First-principles data

Q: What does PET-MAD-S 1.6 (machine-learned potential) give for SrAu2AgGe in Imm2?
A: The E_f is -0.46 eV atom⁻¹.

Q: What does DFT-PBEsol give for monoclinic CuCdAlSe₃ in Cm?
A: The E_f is -0.57 eV atom⁻¹.

Task: estimate the rSCAN result for monoclinic Mg₂Hg₄Se₅S in Cm (remark: doubtful: it includes the strain energy of another functional's geometry).
Answer: E_f -0.66 eV atom⁻¹

Q: What does DFT-PBEsol give for trigonal GaGeO₃ in P-31m?
A: The E_f is -1.71 eV atom⁻¹.

Task: estimate the DFT-PBEsol result for monoclinic Na₄GaI₃Cl₂ in Cm.
Answer: E_f -1.35 eV atom⁻¹

Q: What does hybrid DFT (HSE06) give for tetragonal Y₃Pd₂Ga in P4/mmm?
A: The E_f is -0.92 eV atom⁻¹.

Q: What does TM give for TaRhIr2 in P4/mmm?
A: The E_f is -0.66 eV atom⁻¹.

Q: What does DFT-PBEsol give for Na2LiSb in F-43m?
A: The E_f is -0.47 eV atom⁻¹.

Task: estimate the RPA@r2SCAN result for tetragonal SrHg₂In₂ in I4/mmm.
Answer: E_f -0.35 eV atom⁻¹

Q: What does DFT (LDA) give for hexagonal Ca₂Cu₂AsSb in P-6m2?
A: The E_f is -0.76 eV atom⁻¹.

Task: estimate the DFT (r2SCAN) result for MgCdSi2S6 in R3.
Answer: E_f -0.80 eV atom⁻¹

Q: What does DFT (r2SCAN) give for orthorhombic HfZrPt₂Ga₄ in Amm2?
A: The E_f is -0.82 eV atom⁻¹.